Simulation summary

Calculations on V6IrSn (Pm-3) with r²SCAN yield a Bader volume averaged over V sites of 11.5 Å^3, a Bader volume averaged over Ir sites of 23.1 Å^3 and a Bader volume averaged over Sn sites of 21.4 Å^3.
Calculations on U(BH4)3 (Fm-3c) with r²SCAN yield an abs(CQ) for H of 0.116 MHz and a highest H NQR frequency of 0.094 MHz.
With r²SCAN, we obtain for MnRhGa2 (P4/mmm) a formation energy per atom of -0.42 eV per atom.
Calculations on Eu3TaO6 (R-3) with HSE06 yield a calculated VBM–CBM gap of 0.00 eV.
With r²SCAN shifted to the HSE06 gap, we obtain for CaCuO(AsO4) (P2_12_12_1) a n (E ∥ a, λ = 589 nm) of 2.60, a n (E ∥ b, λ = 589 nm) of 2.17 and a n (E ∥ c, λ = 589 nm) of 2.30.
Calculations on RbNa2MoF6 (Pnnm) with r²SCAN+U yield a calculated VBM–CBM gap of 3.79 eV.
With r²SCAN, we obtain for the 99Ru Mössbauer spectrum of MnRuBe4 (F-43m) a Ru isomer shift relative to Ru metal of -0.18 mm/s and a nuclear quadrupole coupling constant of ruthenium of 0.00 mm/s.
With r²SCAN, we obtain for Ce5Mn2B6 (R-3m) a DOS at the Fermi level of 0.82 per eV per atom.